Calculated properties

Y3AgZn in Cmcm, no. 63 | r²SCAN | orbital-resolved DOS at EF for Y 4d (eV⁻¹ per Y atom) 0.89 | orbital-resolved DOS at EF for Ag 4d (eV⁻¹ per Ag atom) 0.075 | orbital-resolved DOS at EF for Zn 3d (eV⁻¹ per Zn atom) 0.010
TiCuAl2 in P4/mmm | r²SCAN | orbital-resolved DOS at EF for Ti 3d (eV⁻¹ per Ti atom) 1.10 | orbital-resolved DOS at EF for Cu 3d (eV⁻¹ per Cu atom) 0.13 | orbital-resolved DOS at EF for Al 3p (eV⁻¹ per Al atom) 0.17
ScZrCoRu in F-43m, no. 216 | r²SCAN | orbital-resolved DOS at EF for Sc 3d (eV⁻¹ per Sc atom) 0.18 | orbital-resolved DOS at EF for Zr 4d (eV⁻¹ per Zr atom) 0.29 | orbital-resolved DOS at EF for Co 3d (eV⁻¹ per Co atom) 0.17 | orbital-resolved DOS at EF for Ru 4d (eV⁻¹ per Ru atom) 0.23
ScZrAuIn in P4mm | r²SCAN | orbital-resolved DOS at EF for Sc 3d (eV⁻¹ per Sc atom) 1.01 | orbital-resolved DOS at EF for Zr 4d (eV⁻¹ per Zr atom) 1.30 | orbital-resolved DOS at EF for Au 5d (eV⁻¹ per Au atom) 0.10 | orbital-resolved DOS at EF for In 5s (eV⁻¹ per In atom) 0.029 | orbital-resolved DOS at EF for In 5p (eV⁻¹ per In atom) 0.23
Au6Zn12Ga in R-3, no. 148 | r²SCAN | orbital-resolved DOS at EF for Au 5d (eV⁻¹ per Au atom) 0.050 | orbital-resolved DOS at EF for Zn 3d (eV⁻¹ per Zn atom) 0.005 | orbital-resolved DOS at EF for Ga 4s (eV⁻¹ per Ga atom) 0.096 | orbital-resolved DOS at EF for Ga 4p (eV⁻¹ per Ga atom) 0.33
TmHg3 in P6_3/mmc, no. 194 | r²SCAN | orbital-resolved DOS at EF for Tm 5d (eV⁻¹ per Tm atom) 0.96 | orbital-resolved DOS at EF for Hg 5d (eV⁻¹ per Hg atom) 0.020
Sr3Zn3Al2 in Cmcm, no. 63 | r²SCAN | orbital-resolved DOS at EF for Sr 4d (eV⁻¹ per Sr atom) 0.60 | orbital-resolved DOS at EF for Zn 3d (eV⁻¹ per Zn atom) 0.008 | orbital-resolved DOS at EF for Al 3p (eV⁻¹ per Al atom) 0.58
Ca2MnRh3As4 in P-4m2, no. 115 | r²SCAN | orbital-resolved DOS at EF for Ca 3d (eV⁻¹ per Ca atom) 0.30 | orbital-resolved DOS at EF for Mn 3d (eV⁻¹ per Mn atom) 0.51 | orbital-resolved DOS at EF for Rh 4d (eV⁻¹ per Rh atom) 0.81 | orbital-resolved DOS at EF for As 4s (eV⁻¹ per As atom) 0.076 | orbital-resolved DOS at EF for As 4p (eV⁻¹ per As atom) 0.44